r2SCAN meta-GGA run on Sm2Ti2O5S2 in I4/mmm finished: high-frequency dielectric constant ε∞ = 6.20, ionic dielectric constant = 41.4, refractive index n = 2.49, birefringence magnitude = 0.008, optical reflectivity at photon energies below Eg = 0.182, optical polarizability = 25.5 Å³ per formula unit
HSE06 hybrid DFT run on Nd4Cu2O7 in C2/m finished: high-frequency dielectric constant ε∞ = 4.45, refractive index n = 2.11, birefringence magnitude = 0.086, optical reflectivity at photon energies below Eg = 0.127, optical polarizability = 24.6 Å³ per formula unit
HSE06 hybrid DFT run on CaWO4 in I41/a finished: high-frequency dielectric constant ε∞ = 3.45, refractive index n = 1.86, birefringence magnitude = 0.011, optical reflectivity at photon energies below Eg = 0.090, optical polarizability = 8.37 Å³ per formula unit [observed: electronic permittivity 3.75 (scheelite, along c), refractive index 1.92 (scheelite, at 589 nm, mean index), size of the birefringence 0.017 (scheelite, single crystal, natural gem mineral)]
HSE06 hybrid DFT run on Rb2Co(SO4)2·6H2O Tutton's salt finished: high-frequency dielectric constant ε∞ = 2.20, refractive index n = 1.48, birefringence magnitude = 0.018, optical reflectivity at photon energies below Eg = 0.038, optical polarizability = 23.3 Å³ per formula unit [observed: refractive index 1.4859 (Tutton's salt, at 589 nm, least principal value), size of the birefringence 0.0155 (monoclinic Tutton's salt, single crystal, at 589 nm)]
HSE06 hybrid DFT run on cordylite-(Ce) NaBaCe2(CO3)4F finished: high-frequency dielectric constant ε∞ = 2.97, refractive index n = 1.72, birefringence magnitude = 0.212, optical reflectivity at photon energies below Eg = 0.071, optical polarizability = 24.4 Å³ per formula unit
HSE06 hybrid DFT run on PrCuS2 in P2_1/c finished: high-frequency dielectric constant ε∞ = 7.57, refractive index n = 2.75, birefringence magnitude = 0.111, optical reflectivity at photon energies below Eg = 0.218, optical polarizability = 13.3 Å³ per formula unit
HSE06 hybrid DFT run on Sr2PdTeO6 in C2/m finished: high-frequency dielectric constant ε∞ = 4.10, refractive index n = 2.02, birefringence magnitude = 0.180, optical reflectivity at photon energies below Eg = 0.115, optical polarizability = 16.8 Å³ per formula unit
r2SCAN+U and HSE06 run on AgVP2O7 in P2_1/c finished: high-frequency dielectric constant ε∞ = 3.15, ionic dielectric constant = 5.60, refractive index n = 1.78, birefringence magnitude = 0.025, optical reflectivity at photon energies below Eg = 0.078, optical polarizability = 13.2 Å³ per formula unit